Computed values

| Formula | Symmetry | System | Functional | True tensile stress (at 15% tensile strain) [GPa] |
|---|---|---|---|---|
| Al3Sc | Pm-3m | L12 structure, in tension along [211], other stresses relaxed | r2SCAN | 13.8 |